Calculated properties

Within r2SCAN ΔSCF on r2SCAN+rVV10 geometries, a Mo atom (bonded to 2 O and 2 Cl, and to Ge of the surface) of intact adsorbed MoO2Cl2 on bare Ge(100) p(2×2) surface with tilted dimers (coverage 0.78 per nm²) (remark: its lab check passed, but had no case like this; its calibration, in a metal, may not carry over; less sure, as electrons probably drifted into a level that the hole pulls down; less sure for a transition metal in a compound) is found to have an E_B(Mo 3d5/2) (adsorbate-free surface E_vac = 0, calibrated to one experimental line) of 235.40 eV.